Simulation summary

formula, case, method, remark, "core-level Hf 4f7/2 binding energy (from the vacuum level of the adsorbate-free surface, calibrated to one measured line) [eV]"
"fluorinated monoclinic HfO2(001), with 7.6 bridging F per nm²", "surface Hf atom (bonded to 4 O and 2 F, and to Cl of the adsorbate; 0.9 Å below the adsorbate-free surface's top heavy atom) beside reacted HCl (split into Cl (on Hf) and H (on O)), coverage 0.95 per nm²", r2SCAN ΔSCF on r2SCAN+rVV10 geometries, "its lab check passed, but had no case like this; one of several forms of this termination; the surface is metastable, as it has a lower form; its calibration, in a metal, may not carry over; other products may be lower; less sure for a transition metal in a compound", 23.05